DFT results

## clean Ru(0001) compared with amorphous Ta2O5 with an OH density of 4.7 nm⁻², initial uptake of tricarbonyl(trimethylenemethane)ruthenium after the inhibitor trimethoxy(propyl)silane (100 Pa; a full layer wherever it stays), 10 Pa precursor partial pressure
transition-state theory on r2SCAN+rVV10 (no better than guessing on published processes) results
remark: this method missed its lab check on sticking probabilities; first steps on ideal surfaces, not a film's selectivity; one patch of a glass that a learned potential made; the slab has a lower form; this approach missed its lab check on selectivity; uptake on Ru(0001) may be too high; uptake on Ta2O5 may be too high
lg of the substrate-to-substrate uptake rate ratio, Ru(0001) divided by Ta2O5, T = 150 °C: 7.8
lg of the substrate-to-substrate uptake rate ratio, Ru(0001) divided by Ta2O5, T = 250 °C: 6.9